We ran r²SCAN (VASP, on a learned potential's structure, coarse mesh) on a Σ27(115) grain boundary in Ir with P in hole 1 and found that its segregation energy normalised per defect is -3.05 eV.
When a (10-13) ruthenium grain boundary with oxygen atoms occupying interstices 1 and 3 is calculated with PET-MAD (a learned potential), the segregation energy normalised per defect is -1.48 eV, the grain boundary energy per unit area is -1.51 J/m2 and the grain boundary excess volume is 0.900 Å.
We ran PET-MAD (a learned potential) on a Σ3(111) grain boundary in Cu with C in hole 1 and O for its roomy atom and its tight atom taken out, in a 7-fold cell and found that its segregation energy normalised per defect is -0.253 eV, its grain boundary energy per unit area is 0.199 J/m2 and its grain boundary excess volume is 0.633 Å.
We ran PET-MAD (a learned potential) on a Σ5(210) grain boundary in Mo with O in hole 1 and found that its segregation energy normalised per defect is -2.89 eV and its grain boundary excess volume is 0.528 Å.
When the S-doped Cu Σ5(310) GB (interstitial site 1) is calculated with PET-MAD (a learned potential), the segregation energy normalised per defect is -0.522 eV, the grain boundary energy per unit area is 0.532 J/m2 and the grain boundary excess volume is 0.872 Å.
When a (10-13) grain boundary in Ru with S for its roomy atom and its tight atom taken out, in a 2-fold cell is calculated with PET-MAD (a learned potential), the segregation energy normalised per defect is -0.232 eV and the grain boundary excess volume is 0.552 Å.
When the Mo Σ9(114) GB with S segregated to the spacious substitutional site is calculated with PET-MAD (a learned potential), the segregation energy normalised per defect is -1.37 eV, the grain boundary energy per unit area is 0.803 J/m2 and the grain boundary excess volume is 1.26 Å.
When the second form of the Σ11(113) GB in molybdenum with an interstitial carbon impurity in cavity 2 is calculated with PET-MAD (a learned potential), the segregation energy normalised per defect is -1.76 eV, the grain boundary energy per unit area is 1.52 J/m2 and the grain boundary excess volume is 0.239 Å.
When a Ru (10-12) GB with C and S co-segregated to interstice 1 and the compressed substitutional site respectively is calculated with PET-MAD (a learned potential), the segregation energy normalised per defect is -0.158 eV and the grain boundary excess volume is 1.33 Å.
We ran LDA (VASP) on a Σ9(114) grain boundary in Co, second form, with C in hole 1 and C in hole 3 and found that its segregation energy normalised per defect is -0.127 eV and its grain boundary energy per unit area is 1.10 J/m2.
When the C-doped Cu Σ5(310) GB (interstitial site 1) is calculated with r²SCAN, the segregation energy normalised per defect is -0.61 eV, the grain boundary energy per unit area is 0.485 J/m2, the grain boundary excess volume is 0.407 Å and the specific grain boundary resistance is 0.6157 fΩ m².
When a (10-13) ruthenium grain boundary with carbon atoms occupying interstices 1 and 3 is calculated with r²SCAN, the segregation energy normalised per defect is -0.831 eV, the grain boundary energy per unit area is -0.401 J/m2, the grain boundary excess volume is 0.538 Å and the specific grain boundary resistance is 0.6631 fΩ m².
We ran PET-MAD (a learned potential) on a 2-fold supercell of the Σ5(310) copper grain boundary with one atom removed from the most open site and found that its segregation energy normalised per defect is 0.102 eV, its grain boundary energy per unit area is 1.46 J/m2 and its grain boundary excess volume is 0.610 Å.
We ran PET-MAD (a learned potential) on a Σ5(310) grain boundary in Mo with C in hole 1 and O in hole 2 and C for its tight atom and found that its segregation energy normalised per defect is -1.82 eV and its grain boundary excess volume is 1.48 Å.
When a Σ3(112) grain boundary in W with Si for its tight atom is calculated with PET-MAD (a learned potential), the segregation energy normalised per defect is -0.671 eV and the grain boundary excess volume is 1.11 Å.
When a (10-11) grain boundary in Ru with its roomy atom taken out and its tight atom taken out, in a 3-fold cell is calculated with PET-MAD (a learned potential), the segregation energy normalised per defect is -0.0331 eV, the grain boundary energy per unit area is 2.20 J/m2 and the grain boundary excess volume is 0.561 Å.
When a Σ17(410) grain boundary in Rh with N in hole 1 and O in hole 3 and its roomy atom taken out and N for its tight atom is calculated with r²SCAN, the segregation energy normalised per defect is -1.30 eV, the grain boundary energy per unit area is -0.147 J/m2, the grain boundary excess volume is 1.35 Å and the specific grain boundary resistance is 0.8803 fΩ m².
When the C-doped Ir Σ5(310) GB (interstitial site 1) is calculated with r²SCAN (our DFT code, relaxing), the segregation energy normalised per defect is -1.56 eV, the grain boundary energy per unit area is 0.641 J/m2 and the grain boundary excess volume is 0.578 Å.
We ran PET-MAD (a learned potential) on a 2-fold supercell of the W Σ7(123) GB co-doped with F at interstitial position 1 and O at interstitial position 3 and found that its segregation energy normalised per defect is -3.42 eV and its grain boundary excess volume is 0.560 Å.
When a Σ7(123) grain boundary in Ir with Si at interstitial site 1 is calculated with r²SCAN, the segregation energy normalised per defect is -1.30 eV and the grain boundary excess volume is 0.667 Å.
We ran r²SCAN (VASP, on a learned potential's structure, mesh ang: 32) on a Σ5(310) grain boundary in W with P in hole 1 and found that its segregation energy normalised per defect is -3.06 eV.
We ran r²SCAN (our DFT code, relaxing) on a Σ11(113) grain boundary in Rh with substitutional S at the loose site and found that its segregation energy normalised per defect is -0.998 eV, its grain boundary energy per unit area is -0.844 J/m2, its grain boundary excess volume is 1.21 Å and its specific grain boundary resistance is 0.5623 fΩ m².
We ran PET-MAD (a learned potential) on Ir Σ3(112) with B_i at GB site 1 and found that its segregation energy normalised per defect is -1.30 eV and its grain boundary excess volume is 0.394 Å.
When a Σ13(510) GB in W containing interstitial C (site 1, 2× supercell) is calculated with PET-MAD (a learned potential), the segregation energy normalised per defect is -2.94 eV, the grain boundary energy per unit area is 1.30 J/m2 and the grain boundary excess volume is 0.296 Å.
When a Σ5(310) grain boundary in W with S in hole 1, in a 4-fold cell is calculated with PET-MAD (a learned potential), the segregation energy normalised per defect is -3.35 eV and the grain boundary excess volume is 0.433 Å.
We ran PET-MAD (a learned potential) on a Σ17(410) grain boundary in Ir with Cl in hole 1 and Cl for its tight atom and found that its segregation energy normalised per defect is -1.25 eV and its grain boundary excess volume is 1.50 Å.
We ran PET-MAD (a learned potential) on a Ru (10-15) grain boundary with C at interstitial site 3, substitutional S at the loose site and substitutional O at the tight site and found that its segregation energy normalised per defect is -1.19 eV, its grain boundary energy per unit area is -0.0410 J/m2 and its grain boundary excess volume is 1.16 Å.
We ran LDA (VASP, on a learned potential's structure) on Cu Σ3(111) with O_i at GB site 2 and found that its segregation energy normalised per defect is -0.259 eV and its grain boundary energy per unit area is -0.744 J/m2.
We ran PET-MAD (a learned potential, grain ang: 16, relaxed ang: 12) on a Σ13(320) grain boundary in Cu with S in hole 1 and O for its roomy atom, in a 2-fold cell and found that its segregation energy normalised per defect is -0.493 eV and its grain boundary excess volume is 0.873 Å.
When a Mo Σ3(112) grain boundary with a vacancy at the loose site is calculated with PET-MAD (a learned potential), the segregation energy normalised per defect is -2.65 eV and the grain boundary excess volume is 0.0189 Å.
When a Ru (11-22) grain boundary with interstitial C at site 1 and substitutional O at the loose site is calculated with PET-MAD (a learned potential), the segregation energy normalised per defect is -0.438 eV and the grain boundary excess volume is 0.748 Å.
When a Σ = 3 (111) boundary in rhodium with two P_Rh defects per 2× cell (one at the large-volume site, one at the small-volume site) is calculated with PET-MAD (a learned potential), the segregation energy normalised per defect is -0.951 eV, the grain boundary energy per unit area is -2.38 J/m2 and the grain boundary excess volume is 1.73 Å.